First-principles data

crystal & symmetry & theory & states at Fermi level with spin-orbit coupling [per eV per atom] \\
\hline
Li$_{4}$Ba$_{2}$InBi$_{3}$ & P$\bar{4}$m2 & r2SCAN+rVV10 & 0.42 \\
CuAsTe & Pnma & r2SCAN & 0.17 \\